DFT results

Task: estimate the DFT (PBEsol) result for AlCo2Cu4 in P1.
Answer: net magnetic moment μ 0.33 Bohr magnetons per atom